Calculated properties

## initially clean Mo(100) with 10.1 F atoms added per nm², recoil ejection of Mo from the surface, kick along the outward normal to Mo, 9 Mo-Mo and 2 Mo-F bonds to the surface, 1.43 Å below the highest atom, 0.79 nm² cell at 0 K, one trajectory at 9.609 eV recoil
r2SCAN molecular dynamics results
force pulling the Mo back (at 119.91 fs): 1.84 eV/Å
force pulling the Mo back (at 149.33 fs): 1.58 eV/Å
force pulling the Mo back (at 188.56 fs): 0.18 eV/Å